[Stillinger-Weber (force field)] Hg3ZnTe4 in Pm, -2.4% uniaxial strain along [100]: lowest zone-center optical phonon frequency (negative if imaginary) = 38.94 1/cm
[GGA-PBEsol] CaAgZn2 in R3m: V/N = 20.6 A^3/atom
[LDA] Zr3TaN in Pm-3m, on the lattice of Ti3TaN: DOS near EF (about ±0.2 eV) = 0.480 states/eV per atom
[LDA] K2PdO2 in Immm: calculated lowest direct bandgap = 1.533 eV
[r²SCAN+rVV10] WVTe4 in R3m: calculated density = 7.934 g/cc, mean nearest-neighbour (NN) spacing = 2.714 angstrom, lattice parameter a = 3.574 angstrom, cell parameter along the c axis = 42.30 angstrom, mean distance between the vanadium site and the 6 closest atoms = 2.700 angstrom
[LDA] AgAsCO in P21/m: effective mass of electrons = 0.46 m_e
[LDA] Cd2AsI in I-42d, at 1 GPa: V/N = 31.0 A^3/atom
[LDA] Cs3Cl2I in P-3m1: calculated E_gap = 3.48 eV